First-principles data

[r2SCAN+D3(BJ)-ATM] AlGaS₂Se (Cm, No. 8), neutral vacancy on the aluminum sublattice, 30 atoms/cell: largest spin moment on one atom = 0.142 μB
[N12-SX] Fe₃S₈ (R-3, No. 148): largest spin moment on one atom = 0.465 μB
[DFT (PBEsol)] ordered MgSn₀.₅Ge₀.₅N₂ (Pc, No. 7), neutral vacancy on the tin sublattice, 32 atoms/cell (remark: doubtful): largest spin moment on one atom = 0.542 μB
[HSE06 hybrid DFT] NbHf₂TiO₈(1 0 0) surface (Cmmm, No. 65), d_slab = 10.1 Å: largest spin moment on one atom = 0.728 μB
[PBEsol+U] Ni₄CaO₈ (R-3m, No. 166): largest spin moment on one atom = 1.665 μB
[PBEsol+SOC] MnMgCs₂F₆ (P4/mmm, No. 123): largest spin moment on one atom = 4.567 μB, largest orbital moment on one atom, in size = 0.000 μB
[DFT (PBEsol)] scheelite-type WBaO₄, titanium incorporated on the barium sublattice, substitution level 1/4 (remark: doubtful: differences from other cells or methods may come from unequal k-meshes, smearings or other settings): largest spin moment on one atom = 0.783 μB
[r2SCAN meta-GGA] ULiN₂(0 0 1) surface (I4₁/amd, No. 141), d_slab = 11.0 Å: largest spin moment on one atom = 1.099 μB
[r2SCAN meta-GGA] ordered CoTeCl₀.₅Br₀.₅ (Pmm2, No. 25): largest spin moment on one atom = 0.333 μB
[r2SCAN meta-GGA] CrRb₂H₅ (P4/mmm, No. 123) (remark: not the ground state): largest spin moment on one atom = 2.354 μB
[r2SCAN meta-GGA] TaFeSr₂O₆(0 1 0) surface (P2₁/c, No. 14), d_slab = 11.2 Å (remark: not the ground state): largest spin moment on one atom = 3.996 μB
[HSE06 hybrid DFT] Ca₂SrTe₃ (P-3m1, No. 164), phosphorus incorporated on the tellurium sublattice (next to 6 Ca), 16.7% P-doped (remark: doubtful: differences from other cells or methods may come from unequal k-meshes, smearings or other settings): largest spin moment on one atom = 0.621 μB
[r2SCAN meta-GGA] namansilite (MnNaSi₂O₆): largest spin moment on one atom = 3.447 μB
[mBEEF] In2TiFCl4 (P4/mmm): largest spin moment on one atom = 0.918 μB
[r2SCAN+rVV10] Co₂RhRb₂S₄(1 1 0) surface (Fmmm, No. 69), d_slab = 9.8 Å: largest spin moment on one atom = 1.801 μB
[DFT-LDA] ZrS₂ (C2/m, No. 12), neutral vacancy on the sulfur sublattice (site 2 of 3), 36 atoms/cell: largest spin moment on one atom = 0.000 μB